Calculated properties

Crystal, Symmetry, Case, Method, Remark, Result
W4Fe5Ge, P4/mmm, -, r²SCAN, doubtful: two programs disagree under PBEsol, RI at 589 nm 3.758; optical constant k at λ = 589 nm 3.003; optical constant k at λ = 193 nm 2.931
CoGa2HgSr, "P4/mmm, tetragonal", -, revTPSS, doubtful, RI at 589 nm 4.043
Mo2PtCo5, Amm2, -, GGA-PBEsol, doubtful: two programs disagree under PBEsol, RI at 589 nm 4.503; optical constant k at λ = 589 nm 4.960; optical constant k at λ = 193 nm 2.013
Ti2Ru2In, P4/mbm, on the lattice of Ti2Ni2In, GGA-PBEsol, doubtful: two programs disagree under PBEsol, RI at 589 nm 2.888; optical constant k at λ = 193 nm 2.470
GeMg4O5, "I4/mmm, tetragonal", under 5 GPa, GGA-PBEsol, -, RI at 589 nm 2.137; RI at 193 nm 2.169; optical constant k at λ = 193 nm 0.921
Ca2N4SrTe, "Pmn21, orthorhombic", -, HSE, doubtful: two programs disagree under PBEsol, RI at 589 nm 2.133
AlBiSe, Pnma, -, GGA-PBEsol, doubtful, RI at 589 nm 4.851; optical constant k at λ = 589 nm 1.098
Mo2V, "P21/m, monoclinic", -, r²SCAN, doubtful: two programs disagree under PBEsol, RI at 589 nm 3.729; optical constant k at λ = 589 nm 3.907; optical constant k at λ = 193 nm 3.054
Co3SbSn2, "P4/mmm, tetragonal", -, r²SCAN, doubtful, RI at 589 nm 3.182
B3InNP3, "Pm, monoclinic", -, GGA-PBEsol, doubtful, RI at 589 nm 3.299; optical constant k at λ = 589 nm 1.495
Ag2Au5Zr, "I4/mmm, tetragonal", -, r²SCAN, doubtful: two programs disagree under PBEsol, RI at 589 nm 2.884; optical constant k at λ = 589 nm 3.484; RI at 193 nm 1.241
BaO6Sb2Sr, "Cm, monoclinic", -, r²SCAN, doubtful: two programs disagree under PBEsol, RI at 589 nm 3.487
Cd2SSn2Te3, "P4mm, tetragonal", -, LAK, doubtful, RI at 589 nm 3.863; optical constant k at λ = 589 nm 1.915
L10 IrNb, -, uniaxially strained by -2% along [001], GGA-PBEsol, doubtful: two programs disagree under PBEsol, RI at 589 nm 4.437; optical constant k at λ = 589 nm 3.200
Ni3Ti, "Fm-3m, cubic", -, GGA-PBEsol, doubtful: two programs disagree under PBEsol, RI at 589 nm 4.036; optical constant k at λ = 589 nm 3.150; optical constant k at λ = 193 nm 1.746
Au5Mn2, "C2/m, monoclinic", FM state, r²SCAN, doubtful: two programs disagree under PBEsol, RI at 589 nm 1.917; RI at 193 nm 1.222
rutile ruthenium(IV) oxide, -, -, r²SCAN, -, RI at 589 nm 0.508; RI at 193 nm 2.008
F5O2Pd, "P1, triclinic", under 1.5 GPa, r²SCAN+D3(BJ), doubtful, RI at 589 nm 1.714; optical constant k at λ = 589 nm 0.742
PdPt3Si8, "Pm-3m, cubic", -, GGA-PBEsol, doubtful, RI at 589 nm 3.657; RI at 193 nm 2.133
CuMgSTe, "P4/mmm, tetragonal", under 3 GPa, r²SCAN, -, RI at 589 nm 1.110; optical constant k at λ = 589 nm 0.901; RI at 193 nm 2.100; optical constant k at λ = 193 nm 1.752
NbPt, "Pm-3m, cubic", -, r²SCAN, doubtful: two programs disagree under PBEsol, RI at 589 nm 1.161; optical constant k at λ = 193 nm 2.559